glassy SrTiO₃, reaction Sr-O + NH3 → Sr-NH2 + H-O of one molecule with one Sr-O bond, at a representative 2.5 Å Sr–O bond, with the attacked Sr coordinated by 8 O, and the leaving O by 1 Ti and 3 Sr at 94°, 106° and 114° to that bond
functional: r²SCAN+rVV10
remark: this method missed its lab check on reaction energies; a learned potential made the glass; other bonds change too; the search is unsure in glasses with a metal
free energy of reaction (each gas at 1 bar, 25 °C): 1.90 eV
free energy of reaction (each gas at 1 bar, 400 °C): 2.51 eV
free energy of reaction (each gas at 1 bar, 900 °C): 3.27 eV

Cl at the coincidence interface of Cu(111) with W(110), substituting on the most compressed Cu site, one solute atom per 1.11 nm², matched at 10:8 surface cells, rotated by 5.3°, W strained by -0.3% and -2.3%
functional: DFT-r2SCAN
remark: not checked against measurements; an idealized interface, with no sites tried inside the W
segregation energy from a substitutional site in bulk Cu (negative if bound): -0.05 eV

SiO₂ (silicon dioxide) [No. 92], α-cristobalite, shear on (010) along [100], other stresses relaxed
functional: DFT-r2SCAN
remark: past the peak, where the crystal may have given way; past the first instability in r2SCAN
distance between the Si-O neighbours that the load stretches most (at 56.9% shear strain): 1.651 Å

amorphous In-Ga-Zn-O (In:Ga:Zn = 2:1:3), O atom (neighbours Zn at 1.96 Å (which has 4 O), Zn at 1.98 Å (4 O), In at 2.08 Å (5 O), In at 2.51 Å (6 O)), no defects, quench #2, broadening = 1 eV, energy calibrated to expt. ZnO peak
functional: r²SCAN with half a core hole
remark: such values missed their lab check; a learned potential made the glass
onset of the O K-edge absorption (where the cross-section reaches 0.25 Mb): 531.31 eV
centroid of the O K-edge absorption (over 528 to 548 eV): 538.47 eV
peak energy of the O K-edge absorption (1st of 4 peaks): 533.7 eV
peak energy of the O K-edge absorption (2nd of 4 peaks): 536.1 eV
peak energy of the O K-edge absorption (3rd of 4 peaks): 538.6 eV
peak energy of the O K-edge absorption (4th of 4 peaks): 546.2 eV

interstitial hydrogen near the GeO₂/Ge(111) heterointerface, depth of 1.2 Å in amorphous GeO₂ from interface 1, 1 O neighbor(s) in charge state +1, 1 O neighbor(s) in charge state -1
functional: DFT-r2SCAN
remark: one site in one model; the H stays a proton, with its electrons on the stack's own atoms; the same calculation in HSE06 missed its lab check
effective correlation energy U (charge 0): -0.20 eV

Ga/V co-substituted ZrO₂ (monoclinic, P21/c) with cation fractions of 9.38% and 9.38%, respectively, no applied stress, one SQS realization with cell contents Zr₂₆Ga₃V₃O₆₄
functional: DFT-r2SCAN
remark: not checked against measurements
calculated band gap (counting any defect levels): 2.42 eV

a-InGaO (In:Ga = 1:5), O atom (bonded to 3 Ga; 3.31 Å from the defect) at an O vacancy (charge 0; the missing O was bonded to 1 In and 2 Ga; nearest metals Ga at 1.4 Å, In at 1.7 Å, Ga at 2.6 Å, Ga at 3.5 Å and Ga at 3.5 Å)
functional: DFT-r2SCAN
remark: not checked against measurements; a learned potential made the glass; includes a lasting rearrangement of the glass; with the core hole its sign may differ
initial-state O 1s binding-energy shift (relative to its element's mean in the defect-free film): 0.27 eV
initial-state O 1s binding-energy shift (relative to the same atom without the defect): 0.35 eV

gas-phase formation of Co(SiCl₃)(CO)₃ and CH₃CHCH₂ from Co(CH₂CHCH₂)(CO)₃ and SiHCl₃ by silylation
functional: PW6B95-D3(BJ)//ωB97X-D3(BJ)
remark: not checked against measurements; part of the path wasn't followed, so the barrier may be higher
activation enthalpy at 298 K (from separated reactants, singlet path): 75.8 kJ/mol

the reaction Rh(Me-amd)(CO)2* → Rh(CH3NC(CH3)NCH2)(CO)2* + H* on Rh(111) precovered with 1.9 Me-amd per nm², 1.57 nm² cell, Me-amd: N,N'-dimethylacetamidinate
functional: harmonic transition-state theory on r²SCAN+rVV10//rev-vdW-DF2
remark: the same calculation in rev-vdW-DF2 missed its lab check on clean surfaces' barriers; the slab's lower magnetic state isn't used; may be too fast, as any rise to the separated fragments isn't counted
log10 of the forward rate constant in s⁻¹ (200 °C): 3.9
log10 of the forward rate constant in s⁻¹ (300 °C): 5.2
log10 of the forward rate constant in s⁻¹ (400 °C): 6.1
log10 of the reaction probability per collision from the gas (300 °C, if the layer doesn't block it): 0.0

Al₃V (vanadium trialuminide) [No. 139], Va_Al-Nᵢ associate, vacancy at the 2b Wyckoff position of Al, Strukturbericht D0_22
functional: LAK + defect scattering theory
remark: not checked against measurements; only the initial slope, as a whole at.% may add far less; may not be converged with the cell's size; may not be converged with the k-points
residual resistivity in the dilute limit (averaged over directions): 73.9 μΩ cm per at.%

NbSi₂ (niobium disilicide) [No. 180], freestanding 1.32-nm-thick (0001)-oriented thin film, 6-layer slab at 300 K, current in the [101̄0] direction
functional: RPBE on rescaled r²SCAN geometries
remark: not checked against measurements
ballistic conductance per width: 7.39 G₀/nm
ballistic conductance per cross-sectional area: 0.431 ×10¹⁵ S/m²
ratio to the bulk's ballistic conductance per area: 1.26
ratio to the bulk's conductivity (at the same constant relaxation time): 0.854

adsorbate-free Au(111) surface, ordered monolayer of the amine C8H19N (R-NH2 → RNH2*, R = octyl), 2-molecule cell, 5.49 molecules/nm²
functional: BEEF-vdW on rev-vdW-DF2 geometries
remark: not checked against measurements; without the herringbone reconstruction; not every molecule is bonded to the surface
reaction energy per molecule (from the uncoated surface and the gas, negative if favourable): -0.67 eV

α-aluminium oxide, v_O-Ca_Al associate, charge +2, spin 1/2, about C1 symmetry, nucleus: Al with 6 O at 1.84 to 2.02 Å, 2.02 Å from the atom with the most spin
functional: DD-PBE0 on HSE06 geometries
remark: the isotropic part lacks core polarization
isotropic ²⁷Al hyperfine coupling a: -11.8 MHz
axial ²⁷Al hyperfine coupling b (A∥ = a + 2b): 1.04 MHz

clean (100) surface of Cu, reaction N2H4 → NH2* + NH2* (dissociative adsorption), 1.01 nm² surface cell
functional: transition-state theory on rev-vdW-DF2//r²SCAN+rVV10
remark: r2SCAN+rVV10 missed its lab check on barriers
log10 of the rate of crossing the barrier in s⁻¹ (from the gas at 1 Torr, per free site, 200 °C): 4.7
log10 of the rate of crossing the barrier in s⁻¹ (from the gas at 1 Torr, per free site, 300 °C): 4.4
log10 of the rate of crossing the barrier in s⁻¹ (from the gas at 1 Torr, per free site, 400 °C): 4.2
log10 of the rate constant of crossing the barrier in s⁻¹ (from the adsorbed state, 100 °C): 4.6
log10 of the rate constant of crossing the barrier in s⁻¹ (from the adsorbed state, 200 °C): 6.6
log10 of the rate constant of crossing the barrier in s⁻¹ (from the adsorbed state, 300 °C): 7.9

ZnO (P63mc) with As on 6.25% of the Zn sites (2.6×10²¹ cm⁻³), periodic array of neutral dopants, at the undoped r2SCAN lattice, site symmetry m, no spin-orbit coupling
functional: LAK on r²SCAN geometries
remark: the same calculation in HSE06 missed its lab check
calculated change in the band gap on doping (between the host-like band edges): 0.494 eV

Al₂SbAs [No. 115], Pdᵢ, chemically ordered alloy
functional: DD-RSH-CAM
remark: a lower state may be missing; unreliable, as a larger cell changes the relaxation energy greatly; this method missed its lab check on levels
relaxation energy (electron capture at charge +1): 0.18 eV
mean phonon energy (electron capture at charge +1): 27 meV

amorphous Al2O3 on amorphous In3GaZn2O8, In atom (bonded to 4 O at 2.06 to 2.22 Å and 1 N at 2.16 Å; bonded to the added N; 6.4 Å into the amorphous In3GaZn2O8 from the interface) at an O vacancy with added N (charge -1; 6.8 Å into the amorphous In3GaZn2O8 from the interface) in a stack
functional: HSE06 ΔSCF
remark: atoms' shifts narrowly missed their lab check; one small model of the interface; includes a wider rearrangement of the stack
core-level In 3d binding-energy shift (relative to the same atom without the defect): -0.27 eV

3C-SiC [F-43m], Mo on Si's site, net spin 0 μB at charge +2 and 1 μB at charge +1
functional: r²SCAN + one-dimensional multiphonon theory with HSE06 coupling
remark: other routes probably dominate; such values missed their lab check badly, and real capture can be far faster
direct multiphonon capture cross-section at 300 K (hole capture at charge +1): 7.2e-24 cm²

orthorhombic Hf0.5Zr0.5O2(100) on amorphous SiO2, Zr atom (bonded to 6 O at 2.02 to 2.32 Å; 2.2 Å from the defect's centre; 6.3 Å into the orthorhombic Hf0.5Zr0.5O2 from the interface) at an O vacancy (charge 0; 4.5 Å into the orthorhombic Hf0.5Zr0.5O2 from the interface) in a stack
functional: PBEsol ΔSCF on HSE06 geometries
remark: atoms' shifts narrowly missed their lab check; one small model of the interface; the alloy is an ordered stand-in
core-level Zr 3d binding-energy shift (relative to the mean line inside the orthorhombic Hf0.5Zr0.5O2 without the defect): -0.74 eV
initial-state part of the Zr 3d shift (relative to the mean line inside the orthorhombic Hf0.5Zr0.5O2 without the defect): -0.23 eV
final-state (screening) part of the Zr 3d shift (relative to the mean line inside the orthorhombic Hf0.5Zr0.5O2 without the defect): -0.51 eV

amorphous In-Ga-Zn-O (In:Ga:Zn = 3:1:2), O atom (bonded to 1 In and 2 Zn; 1.46 Å from the defect) at interstitial H (charge -1; as a hydroxyl; nearest metals Ga at 2.3 Å, Zn at 2.5 Å, In at 2.6 Å, In at 2.8 Å and Zn at 2.8 Å)
functional: DFT-r2SCAN
remark: such values missed their lab check; a learned potential made the glass; it may ionize in a larger cell; metals trap two of the electrons, and in HSE06 such forms are almost never as stable as charge +1
quadrupole coupling C_Q of ¹⁷O: 2.82 MHz
field-gradient asymmetry η: 0.78

elementary step AlClI₃* → AlClI₂* + I* on the Al/Cu-terminated θ-CuAl₂(101) surface
functional: rev-vdW-DF2
remark: this method missed its lab check
activation barrier from the adsorbed reactant: 0.29 eV

Zn,W-codoped polar orthorhombic Hf₀.₅Zr₀.₅O₂ (Pca2₁) with 6.25% Zn and 6.25% W on the cation sites, no applied stress, one SQS realization with cell contents Hf₁₄Zr₁₄Zn₂W₂O₆₄
functional: r²SCAN+rVV10
volume per cation site: 33.22 Å³
mean polar displacement of the anions from their fluorite sites: 0.276 Å

germanium-I, Hᵢ-Ga_Ge associate, at the measured lattice, charge 0, Cs but nearly C3v symmetry, local vibrational mode: the highest of 3, mainly a stretch of Ge-H
functional: DFT-r2SCAN
remark: rough, as the stretch pulls hard on its neighbours
isotope shift of the harmonic wavenumber (D in place of the defect's H): -620.8 cm-1
harmonic H/D wavenumber ratio (D in place of the defect's H): 1.409

amorphous In-Ga-Zn-O (In:Ga:Zn = 5:1:6), metal with a share of the trapped electrons at an O vacancy holding one H (charge -1; with two electrons trapped on metals)
functional: LAK ΔSCF on r²SCAN geometries
remark: not checked against measurements; a learned potential made the glass; without the cell's charged background, about 0.2 eV higher per unit of positive charge; most sites may ionize in a larger cell; most sites are probably less stable than at charge +1
core-level Ga 2p binding-energy shift (relative to its element's mean in the defect-free film, mean over 5 sites where that is Ga): -0.61 eV
core-level Ga 2p binding-energy shift (relative to its element's mean in the defect-free film, lowest of 5 sites where that is Ga): -0.91 eV
core-level Ga 2p binding-energy shift (relative to its element's mean in the defect-free film, highest of 5 sites where that is Ga): -0.23 eV
core-level Zn 2p binding-energy shift (relative to its element's mean in the defect-free film, mean over 11 sites where that is Zn): -0.19 eV
core-level Zn 2p binding-energy shift (relative to its element's mean in the defect-free film, lowest of 11 sites where that is Zn): -0.61 eV
core-level Zn 2p binding-energy shift (relative to its element's mean in the defect-free film, highest of 11 sites where that is Zn): 0.25 eV